Calculated properties

compound	space group	system	theory	remark	result	measured
CsCl-type CoSi	Pm-3m	Mn substituting for Co, 1 in 16	MS-B86bl	-	density of states within about 0.4 eV of the Fermi level 0.326 states/eV per atom; spin polarisation near the Fermi level -14.85 %; net spin moment of the cell 13.6 μB; largest spin moment on one atom 0.956 μB	-
InMnTi₂	P4/mmm, tetragonal	-	GGA-PBEsol	-	elastic Debye temperature 366.5 K	-
CsAlTe2	C2/c	-	r2SCAN+SOC	-	mean electron mass 0.70 m_e	-
CuYAs₂	I4/mmm, tetragonal	(100) surface, thickness t = 3.9 Å	GGA-PBEsol	-	surface energy 1.1 J/m2	-
InAg₂AsTe₄	I4̄, tetragonal	lead at the arsenic position, 1 of 4 replaced	HSE06 hybrid DFT	-	computed gap between filled and empty levels 0.000 eV	-
Zn2SiO4-V	Imma	-	AM05	doubtful: it includes the strain energy of another functional's geometry	energy of formation -1.9 eV/atom	Zn2SiO4 (R-3): formation enthalpy -1636.7 kJ/mol (298 K)
Ga₄YLaCa₂SiGe₃	Cm, monoclinic	-	HSE06 hybrid DFT	-	volume 23 Å³/atom	-
SnCd₂GeP₄	I4̄, tetragonal	(100) surface, thickness t = 8.7 Å	r2SCAN meta-GGA	-	ionization energy 5.1 eV	-
BiPd₅Mn	P4/mmm, tetragonal	neutral manganese-on-bismuth antisite defect, 28-atom host supercell	GGA-PBEsol	-	mean outward shift of the defect site's first shell of neighbours -0.059 Å; largest shift of a host atom 0.061 Å	-
HfBaAs₂	R3̄m, rhombohedral	(112̄0) surface, thickness t = 8.0 Å	HSE06 hybrid DFT	doubtful: it includes the strain energy of another functional's geometry	surface energy 0.7 J/m2	-
Ga₂Au₄Y₃	C2/m, monoclinic	-	HSE06 hybrid DFT	doubtful: it includes the strain energy of another functional's geometry	energy of formation -0.9 eV/atom	-
Ni₂Fe₇	P3̄m1, trigonal	aluminum at the nickel position, 1 of 8 replaced	GGA-PBEsol	-	density of states within about 0.4 eV of the Fermi level 1.069 states/eV per atom; spin polarisation near the Fermi level -39.60 %; net spin moment of the cell 74.51 μB; largest spin moment on one atom 2.667 μB	-
BaIrP	P213	Sb substituting for P, 1 in 16	r2SCAN meta-GGA	-	substitution energy 1.0 eV	-
GaZnPt₁₂Ti₂	I4/mmm, tetragonal	-	AM05	doubtful: it includes the strain energy of another functional's geometry	energy of formation -0.7 eV/atom	-
In3AlAs2Sb2	P3m1	Te substituting for Sb (site 2 of 2), 1 in 8	r2SCAN+D3(BJ)+SOC	doubtful	substitution energy 0.1 eV	-
YGa6	P4/nbm	(101) surface, 11.6 Å film	mBEEF	doubtful	density of states within about 0.2 eV of the Fermi level 0.296 states/eV per atom	-